| Formula | System | Theory | Remark | Result |
|---|---|---|---|---|
| an α-In2Se3-type monolayer of Ga2Se3 | at +4% biaxial strain, in a form with sixfold metals and the middle anion centred (AbCaB), on the polar form's lattice | DFT-PBEsol | not checked against measurements | relative energy with respect to the polar structure 526.91 meV per 5-atom cell |
| α-phase In2Se3 monolayer | at +1% biaxial strain, in a form with sixfold metals and the middle anion centred (AbCaB), on the polar form's lattice | DFT-PBEsol | not checked against measurements | relative energy with respect to the polar structure 110.72 meV per 5-atom cell |
| α-In2Se3-like monolayer In2S3 | at +4% biaxial strain, in a form with sixfold metals and the middle anion moved along a lattice vector, on the polar form's lattice | DFT-PBEsol | not checked against measurements | relative energy with respect to the polar structure 81.47 meV per 5-atom cell |
| α-In2Se3-like monolayer Ga2S3 | lowest form kept from a search in a 2×1 cell, on the polar form's lattice, space group C2 | r2SCAN+rVV10 | not checked against measurements; only roughly relaxed, and may have returned to the polar or another known form | relative energy with respect to the polar structure 94.00 meV per 5-atom cell; magnitude of the electrostatic potential step across it 0.000 V; vertical distance between the topmost and bottommost atoms 6.11 Å |